First-principles data

intermediate in the aqueous cleavage of the Si-H bond of Si(SiH3)3-H (a cluster model of silicon) by H2F3⁻, 3 further explicit waters, etchant at 1 mol/L, associative path; at this point: adduct / B3LYP-D4/C-PCM / distance between the central Si and the leaving H: 1.491 Å / Si–F bond distance (new bond): 1.951 Å / angle of the new bond relative to the bond to the leaving group: 85 deg
gaseous SiHBr3⁻, doublet, anion of: tribromosilane / ωB97X-D3(BJ) / Si-H internuclear distance: 1.485 Å / minimum center–ligand bond length r(Si–Br): 2.286 Å / longest center-to-ligand Si–Br distance: 2.441 Å / Br-Si-Br bond angle (min.): 100 deg / maximum Br-Si-Br angle: 155 deg / Br-Si-H bond angle (min.): 95 deg
intermediate in the aqueous oxidation of the Si-H bond of Si(SiH3)(PH2)(OH)-H (a cluster model of silicon with phosphorus) by H2O2, 3 further explicit waters, etchant at 1 mol/L, multistep oxidation; at this point: adduct / B3LYP-D4/C-PCM / distance between the central Si and the leaving H: 1.539 Å
the second transition state in the aqueous oxidation of the Si-H bond of Si(GeH3)2(SiH3)-H (a cluster model of SiGe) by H2O2, 3 further explicit waters, etchant at 1 mol/L, multistep oxidation; at this point: H-O forms, Si-H breaks and O-O breaks / B3LYP-D4/C-PCM / distance between the central Si and the leaving H: 1.546 Å / unsigned wavenumber of the imaginary mode: 556 cm-1
first intermediate in the aqueous cleavage of the Si-H bond of SiH2(GeH3)-H (a cluster model of SiGe) by OH⁻, 3 further explicit waters, etchant at 1 mol/L, associative path; at this point: adduct / B3LYP-D4/C-PCM / distance between the central Si and the leaving H: 1.488 Å / Si–O bond distance (new bond): 1.810 Å / angle of the new bond relative to the bond to the leaving group: 95 deg
SiH(CH3)3···SiHCl reactant complex on the gas-phase insertion pathway to CH3Si(CH3)2SiH2Cl, singlet / ωB97X-D3(BJ) / Si–H distance (bond broken in the reaction): 1.57 Å / Si-H Mayer bond order (bond broken by the reaction): 0.57 / interatomic distance for the Si-Si bond made in the reaction: 2.95 Å / Si–Si Mayer bond order (bond formed in the reaction): 0.26 / Si–H separation for the bond created by the reaction: 1.73 Å / Mayer bond order for the silicon–hydrogen bond established in the course of the reaction: 0.36
gaseous SiH3(SH), name: (sulfanyl)silane / ωB97X-D3(BJ) / silicon–hydrogen distance (centre to ligand): 1.479 Å / Si-S internuclear distance: 2.133 Å / H-Si-H bond angle (min.): 109 deg / maximum H-Si-H angle: 110 deg / H-Si-S bond angle (min.): 105 deg / maximum H-Si-S angle: 111 deg
gas-phase oxidative addition Ru(PhEt) + SiH4 → RuH(PhEt)(SiH3), PhEt: ethylbenzene / ωB97X-D3(BJ) / Si–H interatomic distance for the bond undergoing reaction in the second reactant: 1.48 Å / Mayer bond order (MBO) of the reactive Si–H bond in the second reactant: 0.96 / Hirshfeld charge of the silicon atom in the second reactant: 0.29 e
third transition state in the aqueous cleavage of the Si-H bond of Si(SiH3)(NH2)(OH)-H (a cluster model of silicon with nitrogen) by F⁻, 3 further explicit waters, etchant at 1 mol/L, associative path; at this point: Si-O forms / B3LYP-D4/C-PCM / distance between the central Si and the leaving H: 1.481 Å / unsigned wavenumber of the imaginary mode: 130 cm-1 / incipient Si–O bond length: 2.522 Å / angle of the bond being formed to the leaving-group bond: 73 deg
first transition state in the aqueous cleavage of the Si-H bond of SiH(SiH3)2-H (a cluster model of silicon) by H2F3⁻, 3 further explicit waters, etchant at 1 mol/L, associative path; at this point: Si-F forms and 2 H transfers / B3LYP-D4/C-PCM / distance between the central Si and the leaving H: 1.485 Å / unsigned wavenumber of the imaginary mode: 136 cm-1 / incipient Si–F bond length: 2.124 Å / angle of the bond being formed to the leaving-group bond: 82 deg
first transition state in the aqueous oxidation of the Si-H bond of SiH(SiH3)2-H (a cluster model of silicon) by H2O2 with F⁻, 3 further explicit waters, etchant at 1 mol/L, its parts already together, multistep oxidation; at this point: Si-F forms / B3LYP-D4/C-PCM / distance between the central Si and the leaving H: 1.484 Å / unsigned wavenumber of the imaginary mode: 112 cm-1 / incipient Si–F bond length: 2.219 Å / angle of the bond being formed to the leaving-group bond: 80 deg
insertion reaction SiH4 + GeH2 → GeH3SiH3 in the gas phase / ωB97X-D3(BJ) / internuclear separation of the reacting Si–H bond in the first reactant: 1.48 Å / first-reactant Mayer bond order for the Si–H bond that undergoes reaction: 0.96 / q_Hirshfeld(Si) in the first reactant: 0.29 e